compound	system	method	length of its H-Si bond to the surface (before the kick) [Å]	Bader charge of the kicked H (before the kick) [e]
HF-modified H-Si(110) (originally one H on each top Si, 1.6 HF/nm² added)	recoil ejection of H from the surface, H atom 0.71 Å below the topmost atom, with 1 H-Si bond to the surface, recoil along the outward surface normal, 1.25 nm² cell, 0 K	r²SCAN	1.47	-0.63